Task: estimate the HISS result for ScMn2In4 (space group I4/mmm, No. 139).
Answer: volume 22.0 Å³ per atom

Q: What does rVV10 give for C10H10Br4N2Pt (space group C2/m, No. 12) (remark: doubtful)?
A: The hole mass (harmonic mean over directions) is 2.693 m_e.

Q: What does DFT-PBEsol give for γ-TaNO (under biaxial strain of -1.6% in the (100) plane) (remark: doubtful)?
A: The mean electron mass is 0.63 electron masses.

Task: estimate the DFT-PBEsol result for Ru2CoPt4Al (space group P4/mmm, No. 123) (same cell size and shape as Ru2CoPt4Cu).
Answer: density of states within about 0.2 eV of the Fermi level 1.093 states/eV per atom, spin polarisation near the Fermi level -15.43 % and largest spin moment on one atom 1.758 μB

Q: What does DFT (LDA) give for Mn3Si (space group Fm-3m)?
A: The net moment is 0.36 μB per atom.

Q: What does rev-vdW-DF2 give for H2InCl5 (space group P1, No. 1)?
A: The energy of formation is -0.83 eV per atom.

Q: What does DFT (r2SCAN) give for CaGeSeO6 (space group P312, No. 149)?
A: The elastic constant C33 is 157.1 GPa, the elastic constant C44 is 53.45 GPa, the Poisson's ratio (Hill average) is 0.274, the longitudinal speed of sound in a polycrystal is 6.981 km/s, the transverse speed of sound in a polycrystal is 3.895 km/s and the elastic Debye temperature is 569.2 K.

Q: What does DFT (r2SCAN) give for Zr2CoAu3 (space group P4mm, No. 99)?
A: The net moment is 0.12 μB per atom.

Q: What does hybrid DFT (HSE06) give for CrAs2 (space group Pnnm, No. 58) (↑↓↑↓ spin order)?
A: The largest spin moment on one atom is 2.125 μB.

Q: What does WC give for Au2CdPbS4 (space group Pmn21) (remark: doubtful: the gap is so narrow that the bands may be inverted)?
A: The mean electron mass is 0.62 electron masses.

Q: What does MS2 give for Ba2TlPCl2 (space group P-6m2, No. 187) (+4.5% biaxial strain in (0001), no Poisson relaxation)?
A: The calculated band gap is 0.58 eV.

Task: estimate the mBEEF result for RuNi3Al4 (space group P4/mmm, No. 123).
Answer: volume 12.0 Å³ per atom

Q: What does DFT-PBEsol give for Mg2In4AlZnSn4 (space group I222) (remark: doubtful)?
A: The density of states within about 0.4 eV of the Fermi level is 0.370 states/eV per atom.

Task: estimate the hybrid DFT (HSE06) result for Ag12Bi3Sn (space group P4/mmm, No. 123).
Answer: volume 20.3 Å³ per atom

Q: What does MACE-MPA-0 (machine-learned potential) give for BaSrZn2 (space group R3m) (remark: without LO-TO splitting)?
A: The top optical phonon is 124 cm⁻¹.

Q: What does MS2 give for Zn2SSe (space group Cm) (-0.5% uniaxial strain along [100])?
A: The hole mass (harmonic mean over directions) is 0.386 m_e.